r²SCAN predicts that Ir₄CuB₃ (Pmmm) has an absorption cross section per unit volume of a small sphere in water from 400 to 700 nm of 12 μm²/μm³ and an absorption cross section per unit volume of a small sphere in water from 700 to 1350 nm of 6.8 μm²/μm³.

r2SCAN+rVV10 predicts that La₆Sb₂PSe₃ (C2/m) has a stiffness coefficient c11 of 151 GPa, a stiffness coefficient c12 of 23.1 GPa, a stiffness coefficient c13 of 26.5 GPa, a stiffness coefficient c22 of 117 GPa, a stiffness coefficient c23 of 65.7 GPa and a stiffness coefficient c33 of 111 GPa.

r²SCAN predicts that RuIr₃ (Pm3̄m) has a V_zz(Ru) of 0.00 ×10²¹ V/m².

r²SCAN predicts that MoO₃ (Pc) has a stiffness coefficient c46 of -6.0 GPa.

r²SCAN predicts that Cs₃U₂O₆(AsO₄) (C2/c) has a volume per atom of 21 A^3/atom.

r²SCAN gives Cu2Zn6Al (C2/m) a Cu 3d projected DOS at the Fermi level (states/eV per Cu atom) of 0.063, a Zn 3d projected DOS at the Fermi level (states/eV per Zn atom) of 0.006 and an Al 3p projected DOS at the Fermi level (states/eV per Al atom) of 0.31.

r²SCAN gives CeRh (Cmcm) a formation energy from the elements of -0.8 eV atom⁻¹.

r²SCAN gives SrLa₂Zn₃ (P4/mmm) a formation energy from the elements of -0.3 eV atom⁻¹.

r2SCAN+U+rVV10 predicts that Tl₂CuCoO₄ (Fddd) has a θ_CW of -4.3 K.

r²SCAN gives Ba2SrAl2Sn2 (Immm) an average Ba Bader charge of 1.16 e, an average Sr Bader charge of 1.38 e and an average Sn Bader charge of -1.96 e.

r²SCAN gives CoPt₄Be (P4/mmm) a DOS(E_F) (with SOC) of 0.59 per eV per atom and a cohesive energy E_c including the spin-orbit interaction of 5.18 eV atom⁻¹.

r²SCAN predicts that Mg₁₄CoZn (Amm2) has a formation energy from the elements of 0.1 eV atom⁻¹.